* monoclinic Bi4SbO4I (C2/m, no. 12): HSE06+D3(BJ)-ATM calculated band gap 0.0 eV